Crystal & Space group & System & Theory & Remark & Result \\
\hline
TaPtS$_2$Se$_2$ & P$\bar{3}$m1 & Va$_{Ta}$[0], supercell size: 24 atoms & PBE+D3(BJ) & - & density of electronic states g(E) within roughly 0.4 eV on either side of the Fermi level 0.322 states/eV per atom \\
SnPb3O4 & - & sheet & HSE06 hybrid DFT & - & calculated band gap 3.2 eV \\
hexagonal lutetia & - & (0001)-oriented surface, 17.3 Å thick layer & GGA-PBE & - & ⟨d$_{NN}$⟩ 2.221 Å; extent of the slab's atomic coordinates along the surface normal 15.72 Å; minimum nearest-neighbour distance 2.143 Å \\
RuRh & P4/mmm & - & GGA-PBEsol & - & density of electronic states g(E) within roughly 0.4 eV on either side of the Fermi level 1.081 states/eV per atom; G$_H$ 200.8 GPa; VRH-averaged elastic modulus E 499.1 GPa; Poisson's ratio from the Hill-averaged bulk and shear moduli 0.243; polycrystalline longitudinal sound velocity 6.839 km s⁻¹; v$_t$ (polycrystal) 3.987 km s⁻¹ \\
K6SO5 & P31m & - & DFT-LDA & doubtful: the cell and its end members may not have kept one structure & excess enthalpy over a mechanical mixture of P$\bar{6}$2m KS and P$\bar{6}$2m KO -2.957 meV atom⁻¹ \\
Ga2AsSb & P3m1 & (11-20) surface, 8.5 Å film & GGA-PBE & - & ⟨d$_{NN}$⟩ 2.522 Å; extent of the slab's atomic coordinates along the surface normal 7.191 Å; minimum nearest-neighbour distance 2.452 Å \\
In3Ga2AsSb4 & R3m & Pb substituting for In (site 1 of 3), 16.7% Pb & GGA-PBEsol & - & unit cell dimension a 4.450 Å; unit-cell parameter c 55.26 Å; average distance from the impurity site to the 4 nearest atoms 2.953 Å; ΔV/V (per-atom volumes) 1.781 % \\
ordered Al$_{0.25}$In$_{0.5}$Ga$_{0.25}$Se & - & two-dimensional crystal & HSE06 hybrid DFT & doubtful & ionization energy 6.5 eV \\